{"compound": "α-cristobalite SiO2(101) with 4.9 Q³ silanols/nm²", "system": "Sb atom (in C6H18SbSi2Zn; bonded to Zn and 2 Si) of the adsorbed product of the step O-ZnCl* + Sb(SiMe3)3 → O-Zn(Sb(SiMe3)2)* + SiMe3Cl (earlier: ZnCl2 binds at O-H and loses Cl as HCl), at a coverage of 0.61/nm²", "method": "r2SCAN ΔSCF on r2SCAN+rVV10 geometries", "remark": "its lab check passed, but had no case like this; its calibration, in a metal, may not carry over; the product may have lower forms", "Sb 3d5/2 core-level binding energy (CLBE, from the surface's pre-adsorption vacuum level, aligned to one measured peak) [eV]": 533.20}